Computed values

Crystal, Space group, System, Theory, Volume [Å³/atom]
Ga8N5P3, P3m1, +1.5% isotropic strain within the (0001) plane, PET-OMAD-S+D3(BJ) (machine-learned potential), 14.2